{"compound": "Fe₂As", "space_group": "P4/nmm, no. 129", "method": "r2SCAN meta-GGA", "lattice parameter a [Å]": 3.804, "unit-cell parameter c [Å]": 5.800, "experimental value": "a = 3.627, c = 5.973 Å (Cu2Sb type)"}
{"compound": "InGa₂AsSb₂", "space_group": "P3m1, no. 156", "system": "tin at the gallium position (next to 3 As and 1 Sb), substituted fraction x = 1/8", "method": "DFT-LDA", "remark": "doubtful: it includes the strain energy of another functional's geometry", "energy of substitution [eV]": 0.56}
{"compound": "SrNi₂Ge₂", "space_group": "I4/mmm, no. 139", "method": "DFT (PBEsol)", "density of states within about 0.2 eV of the Fermi energy [states/eV per atom]": 0.633}
{"compound": "PbGeSSe", "space_group": "Pmn2₁, no. 31", "system": "(100) face, film 4.1 angstroms in thickness", "method": "revTPSS", "remark": "doubtful: it includes the strain energy of another functional's geometry", "E_surf [J/m^2]": 0.20}
{"compound": "BiBr3", "system": "sheet", "method": "DFT (PBE)", "E_vac − E_VBM [eV]": 7.29}
{"compound": "Cd₂SSe", "space_group": "Pmn2₁, no. 31", "system": "(100) face, film 6.3 angstroms in thickness", "method": "HSE06@PBE", "electron affinity χ [eV]": 3.94}
{"compound": "RhCo₂", "space_group": "P3̄m1, no. 164", "system": "(101̄0) face, film 11.3 angstroms in thickness", "method": "DFT (PBE)", "workfunction [eV]": 4.62}
{"compound": "AlB2-type CrB₂", "system": "(112̄0) face, film 4.4 angstroms in thickness", "method": "DFT-LDA", "theoretical Eg [eV]": 0.00, "experimental value": "bulk CrB2 (P6/mmm): band gap = 0 eV (a metal, no gap)"}
{"compound": "Hf₅Co₄Ni", "space_group": "P4/mmm, no. 123", "method": "PET-OMat-S (machine-learned potential)", "shear modulus (VRH average) [GPa]": 52.25, "polycrystalline Young's modulus (Hill) [GPa]": 139.8, "elastic constant C11 [GPa]": 213.5, "elastic constant C12 [GPa]": 104.8, "elastic constant C13 [GPa]": 110.8, "elastic constant C33 [GPa]": 216.3}
{"compound": "Ga₂AlAs₃", "space_group": "Imm2, no. 44", "system": "(010) face, film 18.1 angstroms in thickness", "method": "HSE06@PBE", "theoretical Eg [eV]": 1.50}
{"compound": "TaMoSe4", "space_group": "P-6m2", "system": "V substituting for Mo, under -0.75% of biaxial strain in the (0001) plane, 1 in 4", "method": "PBE+D3(BJ)", "remark": "doubtful", "density of states within about 0.4 eV of the Fermi energy [states/eV per atom]": 0.516}
{"compound": "ScVSi₄", "space_group": "F222, no. 22", "system": "(110) face, film 4.1 angstroms in thickness", "method": "r2SCAN meta-GGA", "remark": "doubtful: it includes the strain energy of another functional's geometry", "E_surf [J/m^2]": 1.19}
{"compound": "TiVO₄", "space_group": "P4̄2₁m, no. 113", "system": "(100) face, film 6.8 angstroms in thickness", "method": "r2SCAN meta-GGA", "theoretical Eg [eV]": 0.00}
{"compound": "fluorite-type SrCl₂", "system": "neutral strontium-site vacancy, Sr-rich environment, 24 atoms per supercell", "method": "r2SCAN meta-GGA", "E_form [eV]": 11.06}
{"compound": "TaMoS4", "space_group": "P-6m2", "system": "Re substituting for Mo, under -1.2% of biaxial strain in the (0001) plane, 1 in 4", "method": "PBE+D3(BJ)", "energy of substitution [eV]": 1.26}
{"compound": "Sb₄S₃Te₃", "space_group": "Cm, no. 8", "system": "two-dimensional crystal, 1L", "method": "PBE+D3(BJ)", "⟨dNN⟩ [Å]": 2.750, "thickness between the outermost atoms [Å]": 7.486, "lattice parameter a [Å]": 4.059, "cell length b [Å]": 6.984}
{"compound": "Ga₃AlSb₄", "space_group": "P3m1, no. 156", "system": "arsenic at the antimony position (site 1 of 4), substituted fraction x = 1/16", "method": "DFT (PBEsol)", "remark": "doubtful: it includes the strain energy of another functional's geometry", "energy of substitution [eV]": -0.21}
{"compound": "FeOCl-type TiNI", "system": "two-dimensional crystal, number of layers: 2", "method": "PBE+D3(BJ)", "⟨dNN⟩ [Å]": 2.274, "thickness between the outermost atoms [Å]": 14.68, "average interlayer spacing [Å]": 8.899}
{"compound": "Fe", "space_group": "Fm3̄m, no. 225", "method": "DFT (PBEsol)", "density of states within about 0.4 eV of the Fermi energy [states/eV per atom]": 1.638, "spin polarization P close to the Fermi level [%]": -0.03, "largest on-site spin moment [μB]": 0.004, "experimental value": "Fe (fcc, Fm-3m): ordered moment = 0.7 μB (for Fe, metastable fcc phase)"}
{"compound": "AgH", "space_group": "P3m1", "system": "neutral H vacancy, 36-atom cell, H-rich", "method": "PW91", "remark": "doubtful: it includes the strain energy of another functional's geometry", "E_form [eV]": -0.04}
{"compound": "Li2O", "space_group": "Fm-3m", "method": "MACE-MPA-0 (machine-learned potential)", "formation energy [eV/atom]": -1.91, "experimental value": "formation enthalpy = -142.6 kcal/mol (anti-fluorite, 298 K)"}
{"compound": "AuGaPAs", "space_group": "R3m, no. 160", "system": "(112̄0) face, film 5.8 angstroms in thickness", "method": "DFT (PBEsol)", "remark": "doubtful: it includes the strain energy of another functional's geometry", "E_surf [J/m^2]": 0.49}
{"compound": "TiMoSeTe3", "space_group": "P3m1", "method": "rev-vdW-DF2", "lattice parameter a [Å]": 3.577, "unit-cell parameter c [Å]": 13.52}
{"compound": "Ru₂GaBi", "space_group": "P2₁, no. 4", "system": "(001) face, film 15.2 angstroms in thickness", "method": "PET-OMat-S (machine-learned potential)", "E_surf [J/m^2]": 0.67}